{"compound": "(112̄0)-oriented Y₂SSeH₂ surface", "space_group": "#164", "system": "9.4 Å film", "method": "SG4", "ionization potential [eV]": 4.71}
{"compound": "Zn3SSeTe", "space_group": "Imm2", "system": "(100) surface, 10.1 Å film", "method": "HSE", "ionization potential [eV]": 5.83}
{"compound": "CsC2N5", "space_group": "C2/c", "system": "(001) surface, 12.0 Å film", "method": "DFT-LDA", "ionization potential [eV]": 6.59}
{"compound": "VSe₂", "space_group": "#187", "system": "freestanding sheet, 3 layers", "method": "SCAN+rVV10", "remark": "doubtful", "ionization potential [eV]": 5.62}
{"compound": "(112̄0)-oriented ScCuOS surface", "space_group": "#166", "system": "3.6 Å film", "method": "r²SCAN", "ionization potential [eV]": 5.00}
{"compound": "AgAlSe2", "space_group": "P3m1", "system": "(11-20) surface, 3.7 Å film", "method": "optB88-vdW", "ionization potential [eV]": 6.03}
{"compound": "(110)-oriented LiTiSi₂O₆ pyroxene surface", "system": "12.6 Å film", "method": "r²SCAN", "ionization potential [eV]": 3.88}
{"compound": "Hf₂ZrSnS₈", "space_group": "#12", "system": "freestanding sheet, 1 layer", "method": "HSE06+D3(BJ)", "ionization potential [eV]": 7.21}
{"compound": "BSe", "space_group": "#160", "system": "freestanding sheet, 2 layers", "method": "HSE06+D3", "ionization potential [eV]": 6.01}
{"compound": "(111)-oriented Mg₂C surface", "space_group": "#225", "system": "18.8 Å film", "method": "HSE12s", "ionization potential [eV]": 3.23}
{"compound": "Rb₂NbO₃F", "system": "(100) surface slab, about 10 Å thick", "method": "optB88-vdW", "ionization potential [eV]": 3.99}
{"compound": "(001)-oriented Ca₂WO₅ surface", "space_group": "#5", "system": "16.1 Å film", "method": "BEEF-vdW", "ionization potential [eV]": 5.65}
{"compound": "BaMgS₂", "system": "(001) surface slab, about 9 Å thick (on the ordered crystal's own axes)", "method": "TASK", "ionization potential [eV]": 4.49}
{"compound": "(100)-oriented Sr₂HgAsSb surface", "space_group": "#36", "system": "9.2 Å film", "method": "optB86b-vdW", "ionization potential [eV]": 4.41}
{"compound": "(112̄0)-oriented ZnGeN₂ surface", "space_group": "#160", "system": "4.8 Å film", "method": "HSE", "ionization potential [eV]": 6.33}
{"compound": "(101)-oriented BaAl₂Te₄ surface", "space_group": "#125", "system": "5.2 Å film", "method": "HSE", "ionization potential [eV]": 5.60}
{"compound": "Sr2OTe", "space_group": "Cmcm", "system": "(110) surface, 16.2 Å film", "method": "r²SCAN+D3(BJ)-ATM", "ionization potential [eV]": 4.50}
{"compound": "Al2TeSe4", "space_group": "I4/m", "system": "(100) surface, 11.2 Å film", "method": "GGA-PBEsol", "ionization potential [eV]": 5.66}
{"compound": "(110)-oriented ScAgF₄ surface", "space_group": "#14", "system": "9.7 Å film", "method": "HISS", "ionization potential [eV]": 8.52}
{"compound": "W₂Se₃Te", "system": "sulfur substituting for selenium (S(Se)) (site 1 of 3) in a sheet, 8.33% S", "method": "GGA-PBEsol", "remark": "doubtful", "ionization potential [eV]": 5.04}
{"compound": "(101)-oriented RbCaCl₃ surface", "space_group": "#127", "system": "4.4 Å film", "method": "GGA-PBEsol", "ionization potential [eV]": 6.90}
{"compound": "(112̄0)-oriented CsIBr₂ surface", "space_group": "#166", "system": "9.6 Å film", "method": "GGA-PBEsol", "ionization potential [eV]": 5.72}
{"compound": "MgMn₂O₈", "space_group": "#164", "system": "freestanding sheet, 2 layers", "method": "HSEsol", "ionization potential [eV]": 9.44}
{"compound": "(110)-oriented CdSn₄Se₅ surface", "space_group": "#87", "system": "13.2 Å film", "method": "HISS", "ionization potential [eV]": 4.65}
{"compound": "(112̄0)-oriented SrTiSb₂ surface", "space_group": "#166", "system": "4.1 Å film", "method": "HSE", "remark": "doubtful: this k-mesh is coarse for a metal", "ionization potential [eV]": 4.43}
{"compound": "(010)-oriented InGaBP₃ surface", "space_group": "#8", "system": "3.7 Å film", "method": "GGA-PBEsol", "ionization potential [eV]": 5.43}
{"compound": "Ca2NH", "space_group": "R-3m", "system": "(11-20) surface, 10.6 Å film", "method": "GGA-PBEsol", "ionization potential [eV]": 2.91}
{"compound": "(101)-oriented KMnCl₃ surface", "space_group": "#127", "system": "8.1 Å film", "method": "HSE", "remark": "not the ground state", "ionization potential [eV]": 7.92}
{"compound": "(110)-oriented Ga₂AsBi surface", "space_group": "#122", "system": "6.4 Å film", "method": "HSE12s+SOC", "ionization potential [eV]": 4.67}
{"compound": "(100)-oriented BaH₂TeO₂F₄ surface", "space_group": "#31", "system": "8.2 Å film", "method": "rMS-RPBEl", "ionization potential [eV]": 6.82}
{"compound": "(112̄0)-oriented BaMnWO₆ surface", "space_group": "#149", "system": "5.1 Å film", "method": "HSE", "ionization potential [eV]": 7.76}
{"compound": "(112̄0)-oriented CdInAsS surface", "space_group": "#160", "system": "6.3 Å film", "method": "r²SCAN", "ionization potential [eV]": 5.59}